Calculated properties

Calculations on In₂B₂PAsSb₂ [#38] with PBEsol+D3(BJ) (remark: doubtful: it includes the strain energy of another functional's geometry) yield a formation energy of 0.27 eV per atom.
Calculations on Co₄Cu₃ [#139] with LDA (VWN) yield a net magnetic moment of 0.85 μB per atom.
Calculations on CaSc2FeO6 [R-3] with PET-OMat-S (machine-learned potential) (remark: without LO-TO splitting) yield a highest zone-center phonon frequency of 570 cm⁻¹.
With HSE, we obtain for NiCu₅ [#10] a calculated band gap of 0.00 eV.
Calculations on Al₂SSeTe [#8] with GGA-PBEsol yield an elastic Debye temperature of 243.0 K and a hole mass (harmonic mean over directions) of 0.676 m_e.
Calculations on Al₅Ga₂P₆As [#160] (at 1 GPa) with r²SCAN yield a hole mass (harmonic mean over directions) of 0.400 m_e.
With MACE-MPA-0 (machine-learned potential), we obtain for InAl₂Sb₃ [#44] (+1.5% shear strain between [010] and [100]) (remark: without LO-TO splitting) a highest zone-center phonon frequency of 286 cm⁻¹.
Calculations on Au₄In₃Sn₃Sb₂ [#160] (+1% biaxial strain in the (0001) plane) with PET-OMAD-S (machine-learned potential) yield an energy relative to the unstrained cell of 0.246 meV/atom and a mean in-plane stress, positive in tension of 0.122 GPa.
With PBEsol+D3, we obtain for Au₂AlBSe₄ [#82] a mean electron effective mass of 0.07 electron masses.
Calculations on Mg₃In₂Pb₃ [#71] with PET-OMAD-S (machine-learned potential) yield a bulk modulus of 41 GPa.
Calculations on Fe8GaN4 [I4/m] with PBEsol+DMFT yield a largest lasting moment of a d shell in the paramagnet of 1.526 μB, a largest instantaneous moment of a d shell of 2.344 μB and a mass enhancement of the quasiparticles of 2.919.
Calculations on epsilon-Bi₂O₃ with r²SCAN yield a longest distance from O to its first shell of neighbours of 2.692 Å.